DFT results

HSE06 gives Sn₄AtI₇ (Cm, monoclinic) an electron effective mass of 0.31 electron masses.
HSE06 gives R-Nb2O5 (C2/m) an electron effective mass of 0.63 electron masses. When Nb2O5 (α) is measured, the electron mass is 4 m_e (oxygen-deficient, n-type, Seebeck effect).
r²SCAN predicts that MgHg₂Se₃ (Cc, monoclinic) has an electron effective mass of 0.07 electron masses.
TM gives AgGeSeF (P4/nmm, tetragonal) (remark: doubtful: the cell isn't fully relaxed) an electron effective mass of 0.32 electron masses.
r²SCAN gives Y₃GaO₆ (Cmc2₁, orthorhombic) (biaxially strained by +2% in the (001) plane, cell otherwise fixed) an electron effective mass of 0.46 electron masses.
r²SCAN predicts that monoclinic AlNbO4 (C2/m) (remark: doubtful) has an electron effective mass of 1.35 electron masses.
HSE06 gives ordered AgZnAl₀.₅Ga₀.₅Se₃ (P1, triclinic) an electron effective mass of 0.14 electron masses.
HSE06 gives pyrite-type SiN₂ (-2.4% [001] uniaxial strain) an electron effective mass of 0.62 electron masses.
GLLB-SC gives carbon ditelluride (P4₂/mnm, tetragonal) an electron effective mass of 0.62 electron masses.
HSE06 predicts that SnTiPt₂Se₈ (P2/m, monoclinic) has an electron effective mass of 0.35 electron masses.
LDA gives Ge₂H₁₂B₂N₂ (P2₁/c, monoclinic) an electron effective mass of 0.72 electron masses.
HISS predicts that C₁₈H₄F₄N₄S₄ (P1̄, triclinic) (under an applied pressure of 1.5 GPa) (remark: doubtful) has an electron effective mass of 1.75 electron masses.